DFT results

Calculations on Al3ZnY4 [P4/mmm, No. 123] with DFT (LDA) yield a calculated bandgap of 0.0 eV. Calculations on the neutral indium self-interstitial in Ga6InP3Sb4 [Cm, No. 8] (supercell size: 42 atoms, reference: pure elements) with DFT-HSE06 (remark: doubtful: it includes the strain energy of another functional's geometry) yield a defect formation energy of 1.9 eV. With DFT-r2SCAN, we obtain for V substituting for Cd in rock-salt CdS [Fm-3m] (3.7% V) a lattice parameter along the a axis of 5.443 Å, a mean dopant-site bond length (CN = 6) of 2.603 Å and a relative variation of the volume per atom of -0.591 %. With DFT-HSE06, we obtain for Ni8Co4Fe3Mn [Pmm2, No. 25] (remark: doubtful: the cell isn't fully relaxed) an electronic density of states near the Fermi level (within about 0.4 eV) of 0.281 states/eV per atom, a spin polarization near the Fermi level of -33.32 % and a largest on-site spin moment of 3.972 μB.